DFT results

Q: What does LAK + Boltzmann transport with a constant mean free path give for Cu2Lu (No. 74) (r2SCAN structure, axes a < b < c) (remark: the same calculation in r2SCAN missed its lab check)?
A: The ordinary low-field Hall coefficient RH for B ∥ a at 295 K (negative for electrons) is -0.437 ×10⁻¹⁰ m³/C, the ordinary low-field Hall coefficient RH for B ∥ b at 295 K (negative for electrons) is 0.418 ×10⁻¹⁰ m³/C, the low-field ordinary Hall coefficient RH at 295 K for B ∥ c is 1.42 ×10⁻¹⁰ m³/C and the direction-averaged ordinary low-field Hall coefficient RH at 295 K (negative for electrons) is 0.466 ×10⁻¹⁰ m³/C.

Task: estimate the LAK + Boltzmann transport with a constant mean free path result for B2 LuZn (Pm-3m) (r2SCAN structure) (remark: the same calculation in r2SCAN missed its lab check; the mean Hall coefficient's sign depends on the scattering that is assumed).
Answer: low-field Hall coefficient R0 at T = 295 K 1.24 ×10⁻¹⁰ m³/C

Task: estimate the LAK + Boltzmann transport with a constant relaxation time result for Pt2In3 (P-3m1) (r2SCAN structure) (remark: the same calculation in r2SCAN missed its lab check on Hall coefficients for a constant mean free path).
Answer: ordinary low-field Hall coefficient RH for B ∥ a at 295 K (negative for electrons) 5.25 ×10⁻¹⁰ m³/C, low-field ordinary Hall coefficient RH at 295 K for B ∥ c 5.45 ×10⁻¹⁰ m³/C and direction-averaged ordinary low-field Hall coefficient RH at 295 K (negative for electrons) 5.32 ×10⁻¹⁰ m³/C

Q: What does r2SCAN + spin-orbit coupling + Boltzmann transport with a constant mean free path give for cubic HgCsCl3 (r2SCAN structure) (remark: the same calculation in r2SCAN missed its lab check; without dispersion, so weakly bound layers or chains may lie too far apart; its Fermi surface is small, so slight doping could change this greatly; it has a gap, or nearly one, in some functional, so may be no metal; may not be converged)?
A: The low-field Hall coefficient R0 at T = 295 K is 95.1 ×10⁻¹⁰ m³/C.

Q: What does LAK + Boltzmann transport with a constant relaxation time give for TlCuSe2 (I-42d) (r2SCAN structure) (remark: the same calculation in r2SCAN missed its lab check on Hall coefficients for a constant mean free path; its Fermi surface is small, so slight doping could change this greatly; it has a gap, or nearly one, in some functional, so may be no metal)?
A: The ordinary low-field Hall coefficient RH for B ∥ a at 295 K (negative for electrons) is -4560 ×10⁻¹⁰ m³/C, the low-field ordinary Hall coefficient RH at 295 K for B ∥ c is -5900 ×10⁻¹⁰ m³/C and the direction-averaged ordinary low-field Hall coefficient RH at 295 K (negative for electrons) is -5000 ×10⁻¹⁰ m³/C.

Q: What does r2SCAN + Boltzmann transport with a constant mean free path give for Ga2PdLu (No. 63) (r2SCAN structure, axes a < c < b) (remark: this method missed its lab check)?
A: The ordinary low-field Hall coefficient RH for B ∥ a at 295 K (negative for electrons) is 3.23 ×10⁻¹⁰ m³/C, the ordinary low-field Hall coefficient RH for B ∥ b at 295 K (negative for electrons) is 5.75 ×10⁻¹⁰ m³/C, the low-field ordinary Hall coefficient RH at 295 K for B ∥ c is 3.29 ×10⁻¹⁰ m³/C and the direction-averaged ordinary low-field Hall coefficient RH at 295 K (negative for electrons) is 4.09 ×10⁻¹⁰ m³/C.

Task: estimate the r2SCAN + Boltzmann transport with a constant mean free path result for Ru5Mg2B4 (No. 55) (r2SCAN structure, axes c < a < b) (remark: this method missed its lab check; a component's sign depends on the scattering that is assumed; so anisotropic that a polycrystal's value can lie far from the mean).
Answer: ordinary low-field Hall coefficient RH for B ∥ a at 295 K (negative for electrons) 3.52 ×10⁻¹⁰ m³/C, ordinary low-field Hall coefficient RH for B ∥ b at 295 K (negative for electrons) 4.78 ×10⁻¹⁰ m³/C, low-field ordinary Hall coefficient RH at 295 K for B ∥ c -1.11 ×10⁻¹⁰ m³/C and direction-averaged ordinary low-field Hall coefficient RH at 295 K (negative for electrons) 2.39 ×10⁻¹⁰ m³/C

Q: What does PBEsol + Boltzmann transport with a constant mean free path give for CsCl-type MgLa (r2SCAN structure) (remark: the same calculation in r2SCAN missed its lab check)?
A: The low-field Hall coefficient R0 at T = 295 K is -0.859 ×10⁻¹⁰ m³/C.

Q: What does r2SCAN + Boltzmann transport with a constant relaxation time give for NbPS (No. 71) (r2SCAN structure, axes a < b < c) (remark: this method missed its lab check on Hall coefficients for a constant mean free path; so anisotropic that a polycrystal's value can lie far from the mean)?
A: The ordinary low-field Hall coefficient RH for B ∥ a at 295 K (negative for electrons) is 0.882 ×10⁻¹⁰ m³/C, the ordinary low-field Hall coefficient RH for B ∥ b at 295 K (negative for electrons) is -7.89 ×10⁻¹⁰ m³/C, the low-field ordinary Hall coefficient RH at 295 K for B ∥ c is -3.50 ×10⁻¹⁰ m³/C and the direction-averaged ordinary low-field Hall coefficient RH at 295 K (negative for electrons) is -3.50 ×10⁻¹⁰ m³/C.

Q: What does LAK + Boltzmann transport with a constant relaxation time give for C54 TiSi2 (No. 70) (r2SCAN structure, axes a < b < c) (remark: the same calculation in r2SCAN missed its lab check on Hall coefficients for a constant mean free path; the mean Hall coefficient's sign depends on the scattering that is assumed)?
A: The ordinary low-field Hall coefficient RH for B ∥ a at 295 K (negative for electrons) is 0.000 ×10⁻¹⁰ m³/C, the ordinary low-field Hall coefficient RH for B ∥ b at 295 K (negative for electrons) is -1.22 ×10⁻¹⁰ m³/C, the low-field ordinary Hall coefficient RH at 295 K for B ∥ c is -0.586 ×10⁻¹⁰ m³/C and the direction-averaged ordinary low-field Hall coefficient RH at 295 K (negative for electrons) is -0.603 ×10⁻¹⁰ m³/C.

Task: estimate the r2SCAN + spin-orbit coupling + Boltzmann transport with a constant mean free path result for monoclinic CoGe (r2SCAN structure, axes b < c < a) (remark: the same calculation in r2SCAN missed its lab check; so anisotropic that a polycrystal's value can lie far from the mean).
Answer: direction-averaged ordinary low-field Hall coefficient RH at 295 K (negative for electrons) 0.529 ×10⁻¹⁰ m³/C

Task: estimate the LAK + Boltzmann transport with a constant mean free path result for Pb3La5As (No. 193) (r2SCAN structure) (remark: the same calculation in r2SCAN missed its lab check; its Fermi surface is small, so slight doping could change this greatly; the mean Hall coefficient's sign depends on the scattering that is assumed).
Answer: ordinary low-field Hall coefficient RH for B ∥ a at 295 K (negative for electrons) 96.0 ×10⁻¹⁰ m³/C, low-field ordinary Hall coefficient RH at 295 K for B ∥ c -283 ×10⁻¹⁰ m³/C and direction-averaged ordinary low-field Hall coefficient RH at 295 K (negative for electrons) -30.3 ×10⁻¹⁰ m³/C

Q: What does HSE06 + Boltzmann transport with a constant mean free path give for Sc5Ge3 (No. 193) (r2SCAN structure) (remark: the same calculation in r2SCAN missed its lab check)?
A: The ordinary low-field Hall coefficient RH for B ∥ a at 295 K (negative for electrons) is -4.53 ×10⁻¹⁰ m³/C, the low-field ordinary Hall coefficient RH at 295 K for B ∥ c is -7.05 ×10⁻¹⁰ m³/C and the direction-averaged ordinary low-field Hall coefficient RH at 295 K (negative for electrons) is -5.37 ×10⁻¹⁰ m³/C.

Task: estimate the PBEsol + Boltzmann transport with a constant mean free path result for In2PdSr (No. 63) (r2SCAN structure, axes a < c < b) (remark: the same calculation in r2SCAN missed its lab check).
Answer: ordinary low-field Hall coefficient RH for B ∥ a at 295 K (negative for electrons) -2.57 ×10⁻¹⁰ m³/C, ordinary low-field Hall coefficient RH for B ∥ b at 295 K (negative for electrons) 3.46 ×10⁻¹⁰ m³/C, low-field ordinary Hall coefficient RH at 295 K for B ∥ c -0.058 ×10⁻¹⁰ m³/C and direction-averaged ordinary low-field Hall coefficient RH at 295 K (negative for electrons) 0.279 ×10⁻¹⁰ m³/C

Task: estimate the LAK + Boltzmann transport with a constant relaxation time result for La5Pb3P (P63/mcm) (r2SCAN structure) (remark: the same calculation in r2SCAN missed its lab check on Hall coefficients for a constant mean free path; its Fermi surface is small, so slight doping could change this greatly; the mean Hall coefficient's sign depends on the scattering that is assumed).
Answer: ordinary low-field Hall coefficient RH for B ∥ a at 295 K (negative for electrons) 210 ×10⁻¹⁰ m³/C, low-field ordinary Hall coefficient RH at 295 K for B ∥ c -230 ×10⁻¹⁰ m³/C and direction-averaged ordinary low-field Hall coefficient RH at 295 K (negative for electrons) 63.6 ×10⁻¹⁰ m³/C

Q: What does PBEsol + Boltzmann transport with a constant relaxation time give for FeSi-type ZrSb (r2SCAN structure) (remark: the same calculation in r2SCAN missed its lab check on Hall coefficients for a constant mean free path; the mean Hall coefficient's sign depends on the scattering that is assumed)?
A: The low-field Hall coefficient R0 at T = 295 K is -0.568 ×10⁻¹⁰ m³/C.

Task: estimate the r2SCAN + Boltzmann transport with a constant relaxation time result for InCd3 (No. 221) (r2SCAN structure) (remark: this method missed its lab check on Hall coefficients for a constant mean free path; the lattice has imaginary phonons at 295 K in one or more functionals).
Answer: low-field Hall coefficient R0 at T = 295 K -0.643 ×10⁻¹⁰ m³/C

Q: What does PBEsol + Boltzmann transport with electron-phonon scattering give for InAg2Mg (No. 225) (remark: the same calculation in r2SCAN missed its lab check on Hall coefficients for a constant mean free path; the lattice has imaginary phonons at 295 K in one or more functionals)?
A: The low-field Hall coefficient R0 at T = 295 K is 1.22 ×10⁻¹⁰ m³/C and the lattice-scattering-limited Hall mobility at 295 K is 19 cm²/Vs.

Q: What does r2SCAN + spin-orbit coupling + Boltzmann transport with a constant relaxation time give for monoclinic NbTe2 (r2SCAN structure, axes b < c < a) (remark: the same calculation in r2SCAN missed its lab check on Hall coefficients for a constant mean free path; without dispersion, so weakly bound layers or chains may lie too far apart; so anisotropic that a polycrystal's value can lie far from the mean)?
A: The direction-averaged ordinary low-field Hall coefficient RH at 295 K (negative for electrons) is 10.4 ×10⁻¹⁰ m³/C.

Task: estimate the HSE06 + Boltzmann transport with a constant relaxation time result for AuCa3N (No. 221) (r2SCAN structure) (remark: the same calculation in r2SCAN missed its lab check on Hall coefficients for a constant mean free path; the mean Hall coefficient's sign depends on the scattering that is assumed).
Answer: low-field Hall coefficient R0 at T = 295 K 0.698 ×10⁻¹⁰ m³/C

Q: What does LAK + Boltzmann transport with a constant mean free path give for TiP-type ZrAs (No. 194) (r2SCAN structure) (remark: the same calculation in r2SCAN missed its lab check)?
A: The ordinary low-field Hall coefficient RH for B ∥ a at 295 K (negative for electrons) is -11.6 ×10⁻¹⁰ m³/C, the low-field ordinary Hall coefficient RH at 295 K for B ∥ c is -6.14 ×10⁻¹⁰ m³/C and the direction-averaged ordinary low-field Hall coefficient RH at 295 K (negative for electrons) is -9.79 ×10⁻¹⁰ m³/C.

Q: What does PBEsol + Boltzmann transport with a constant mean free path give for Al4W (No. 8) (r2SCAN structure, axes c < a < b) (remark: the same calculation in r2SCAN missed its lab check; the mean Hall coefficient's sign depends on the scattering that is assumed; so anisotropic that a polycrystal's value can lie far from the mean)?
A: The direction-averaged ordinary low-field Hall coefficient RH at 295 K (negative for electrons) is 4.82 ×10⁻¹⁰ m³/C.

Q: What does RPBE + Boltzmann transport with electron-phonon scattering give for L21 AlScCu2 (remark: the same calculation in r2SCAN missed its lab check on Hall coefficients for a constant mean free path)?
A: The low-field Hall coefficient R0 at T = 295 K is 0.388 ×10⁻¹⁰ m³/C and the lattice-scattering-limited Hall mobility at 295 K is 2.6 cm²/Vs.

Task: estimate the HSE06 + Boltzmann transport with a constant mean free path result for BeIr5Mg2B2 (No. 127) (r2SCAN structure) (remark: the same calculation in r2SCAN missed its lab check; may not be converged; so anisotropic that a polycrystal's value can lie far from the mean).
Answer: ordinary low-field Hall coefficient RH for B ∥ a at 295 K (negative for electrons) 2.57 ×10⁻¹⁰ m³/C, low-field ordinary Hall coefficient RH at 295 K for B ∥ c -0.284 ×10⁻¹⁰ m³/C and direction-averaged ordinary low-field Hall coefficient RH at 295 K (negative for electrons) 1.62 ×10⁻¹⁰ m³/C

Q: What does LAK + Boltzmann transport with a constant mean free path give for FeB-type TiSi (No. 62) (r2SCAN structure, axes b < c < a) (remark: the same calculation in r2SCAN missed its lab check; a component's sign depends on the scattering that is assumed)?
A: The ordinary low-field Hall coefficient RH for B ∥ a at 295 K (negative for electrons) is -8.46 ×10⁻¹⁰ m³/C, the ordinary low-field Hall coefficient RH for B ∥ b at 295 K (negative for electrons) is -22.3 ×10⁻¹⁰ m³/C, the low-field ordinary Hall coefficient RH at 295 K for B ∥ c is 0.231 ×10⁻¹⁰ m³/C and the direction-averaged ordinary low-field Hall coefficient RH at 295 K (negative for electrons) is -10.2 ×10⁻¹⁰ m³/C.

Task: estimate the r2SCAN + spin-orbit coupling + Boltzmann transport with a constant relaxation time result for BaMg2Pb2 (P4/nmm) (r2SCAN structure) (remark: the same calculation in r2SCAN missed its lab check on Hall coefficients for a constant mean free path; the mean Hall coefficient's sign depends on the scattering that is assumed; so anisotropic that a polycrystal's value can lie far from the mean).
Answer: ordinary low-field Hall coefficient RH for B ∥ a at 295 K (negative for electrons) -24.3 ×10⁻¹⁰ m³/C, low-field ordinary Hall coefficient RH at 295 K for B ∥ c 0.299 ×10⁻¹⁰ m³/C and direction-averaged ordinary low-field Hall coefficient RH at 295 K (negative for electrons) -16.1 ×10⁻¹⁰ m³/C

Q: What does PBEsol + Boltzmann transport with a constant mean free path give for InPt2Sc (No. 225) (r2SCAN structure) (remark: the same calculation in r2SCAN missed its lab check; the lattice has imaginary phonons at 295 K in one or more functionals)?
A: The low-field Hall coefficient R0 at T = 295 K is 0.423 ×10⁻¹⁰ m³/C.

Task: estimate the r2SCAN + spin-orbit coupling + Boltzmann transport with a constant relaxation time result for CuAl2-type NiZr2 (r2SCAN structure) (remark: the same calculation in r2SCAN missed its lab check on Hall coefficients for a constant mean free path; the mean Hall coefficient's sign depends on the scattering that is assumed).
Answer: ordinary low-field Hall coefficient RH for B ∥ a at 295 K (negative for electrons) 1.62 ×10⁻¹⁰ m³/C, low-field ordinary Hall coefficient RH at 295 K for B ∥ c -4.12 ×10⁻¹⁰ m³/C and direction-averaged ordinary low-field Hall coefficient RH at 295 K (negative for electrons) -0.290 ×10⁻¹⁰ m³/C

Q: What does HSE06 + Boltzmann transport with a constant relaxation time give for C54 TiGe2 (r2SCAN structure, axes a < b < c) (remark: the same calculation in r2SCAN missed its lab check on Hall coefficients for a constant mean free path; the mean Hall coefficient's sign depends on the scattering that is assumed)?
A: The ordinary low-field Hall coefficient RH for B ∥ a at 295 K (negative for electrons) is -0.769 ×10⁻¹⁰ m³/C, the ordinary low-field Hall coefficient RH for B ∥ b at 295 K (negative for electrons) is -1.11 ×10⁻¹⁰ m³/C, the low-field ordinary Hall coefficient RH at 295 K for B ∥ c is -1.36 ×10⁻¹⁰ m³/C and the direction-averaged ordinary low-field Hall coefficient RH at 295 K (negative for electrons) is -1.08 ×10⁻¹⁰ m³/C.

Task: estimate the PBEsol + Boltzmann transport with a constant mean free path result for Al2BaSi2 (No. 139) (r2SCAN structure) (remark: the same calculation in r2SCAN missed its lab check; a component's sign depends on the scattering that is assumed).
Answer: ordinary low-field Hall coefficient RH for B ∥ a at 295 K (negative for electrons) 7.98 ×10⁻¹⁰ m³/C, low-field ordinary Hall coefficient RH at 295 K for B ∥ c 8.61 ×10⁻¹⁰ m³/C and direction-averaged ordinary low-field Hall coefficient RH at 295 K (negative for electrons) 8.19 ×10⁻¹⁰ m³/C

Q: What does LAK + Boltzmann transport with a constant relaxation time give for Lu3BC3 (No. 63) (r2SCAN structure, axes a < b < c) (remark: the same calculation in r2SCAN missed its lab check on Hall coefficients for a constant mean free path)?
A: The ordinary low-field Hall coefficient RH for B ∥ a at 295 K (negative for electrons) is -20.8 ×10⁻¹⁰ m³/C, the ordinary low-field Hall coefficient RH for B ∥ b at 295 K (negative for electrons) is -17.6 ×10⁻¹⁰ m³/C, the low-field ordinary Hall coefficient RH at 295 K for B ∥ c is 38.1 ×10⁻¹⁰ m³/C and the direction-averaged ordinary low-field Hall coefficient RH at 295 K (negative for electrons) is -0.090 ×10⁻¹⁰ m³/C.

Q: What does r2SCAN + Boltzmann transport with a constant relaxation time give for C15 Ni2La (No. 227) (r2SCAN structure) (remark: this method missed its lab check on Hall coefficients for a constant mean free path)?
A: The low-field Hall coefficient R0 at T = 295 K is 2.77 ×10⁻¹⁰ m³/C.